{"formula": "He + Nb system (two neutral atoms in free space)", "case": "lowest-lying state found, classical elastic scattering, repulsive part of the interaction, vs. relative kinetic energy", "xc": "scalar-relativistic MP2", "remark": "not checked against measurements", "momentum transfer cross-section σ_mt at a collision energy of 100 eV [Å²]": 1.63, "momentum transfer cross-section σ_mt at a collision energy of 300 eV [Å²]": 0.814, "momentum transfer cross-section σ_mt at a collision energy of 1000 eV [Å²]": 0.320, "momentum transfer cross-section σ_mt at a collision energy of 3000 eV [Å²]": 0.110}
{"formula": "Ti + Ga system (two neutral atoms in free space)", "case": "lowest-lying state found, classical elastic scattering, repulsive part of the interaction, vs. relative kinetic energy", "xc": "scalar-relativistic PBE0", "remark": "not checked against measurements", "momentum transfer cross-section σ_mt at a collision energy of 100 eV [Å²]": 3.62, "momentum transfer cross-section σ_mt at a collision energy of 300 eV [Å²]": 2.14, "momentum transfer cross-section σ_mt at a collision energy of 1000 eV [Å²]": 1.08, "momentum transfer cross-section σ_mt at a collision energy of 3000 eV [Å²]": 0.555}
{"formula": "Ru + Te system (two neutral atoms in free space)", "case": "lowest-lying state found, classical elastic scattering, repulsive part of the interaction, vs. relative kinetic energy", "xc": "scalar-relativistic r²SCAN", "remark": "not checked against measurements", "momentum transfer cross-section σ_mt at a collision energy of 100 eV [Å²]": 5.38, "momentum transfer cross-section σ_mt at a collision energy of 300 eV [Å²]": 3.49, "momentum transfer cross-section σ_mt at a collision energy of 1000 eV [Å²]": 1.94, "momentum transfer cross-section σ_mt at a collision energy of 3000 eV [Å²]": 1.06}
{"formula": "He + Sr system (two neutral atoms in free space)", "case": "lowest-lying state found, classical elastic scattering, repulsive part of the interaction, vs. relative kinetic energy", "xc": "scalar-relativistic CCSD(T)", "remark": "not checked against measurements", "momentum transfer cross-section σ_mt at a collision energy of 100 eV [Å²]": 1.70, "momentum transfer cross-section σ_mt at a collision energy of 300 eV [Å²]": 0.810, "momentum transfer cross-section σ_mt at a collision energy of 1000 eV [Å²]": 0.299, "momentum transfer cross-section σ_mt at a collision energy of 3000 eV [Å²]": 0.103}
{"formula": "Mg + Rb system (two neutral atoms in free space)", "case": "lowest-lying state found, classical elastic scattering, repulsive part of the interaction, vs. relative kinetic energy", "xc": "scalar-relativistic ωB97M-V", "remark": "not checked against measurements", "momentum transfer cross-section σ_mt at a collision energy of 100 eV [Å²]": 3.75, "momentum transfer cross-section σ_mt at a collision energy of 300 eV [Å²]": 2.00, "momentum transfer cross-section σ_mt at a collision energy of 1000 eV [Å²]": 0.973, "momentum transfer cross-section σ_mt at a collision energy of 3000 eV [Å²]": 0.441}
{"formula": "Ca + Se system (two neutral atoms in free space)", "case": "lowest-lying state found, classical elastic scattering, repulsive part of the interaction, vs. relative kinetic energy", "xc": "scalar-relativistic r²SCAN", "remark": "not checked against measurements", "momentum transfer cross-section σ_mt at a collision energy of 100 eV [Å²]": 4.03, "momentum transfer cross-section σ_mt at a collision energy of 300 eV [Å²]": 2.37, "momentum transfer cross-section σ_mt at a collision energy of 1000 eV [Å²]": 1.15, "momentum transfer cross-section σ_mt at a collision energy of 3000 eV [Å²]": 0.567}
{"formula": "Se + Br system (two neutral atoms in free space)", "case": "lowest-lying state found, classical elastic scattering, repulsive part of the interaction, vs. relative kinetic energy", "xc": "scalar-relativistic PBE0", "remark": "not checked against measurements", "momentum transfer cross-section σ_mt at a collision energy of 100 eV [Å²]": 4.35, "momentum transfer cross-section σ_mt at a collision energy of 300 eV [Å²]": 2.65, "momentum transfer cross-section σ_mt at a collision energy of 1000 eV [Å²]": 1.43, "momentum transfer cross-section σ_mt at a collision energy of 3000 eV [Å²]": 0.749}
{"formula": "Fe + Re system (two neutral atoms in free space)", "case": "lowest-lying state found, classical elastic scattering, repulsive part of the interaction, vs. relative kinetic energy", "xc": "scalar-relativistic CCSD(T)", "remark": "not checked against measurements; less sure, as one determinant describes the pair poorly", "momentum transfer cross-section σ_mt at a collision energy of 100 eV [Å²]": 3.91}